DFT results

Fe6IrPtAl8 (I4/mmm) | vdW-DF-C09 (remark: doubtful: it includes the strain energy of another functional's geometry) | E_form -0.52 eV atom⁻¹
vacancy-ordered double perovskite Rb2SeBr6 (Fm-3m), -2.4% uniaxial strain along [111] | HSE06 | calculated bandgap energy 2.63 eV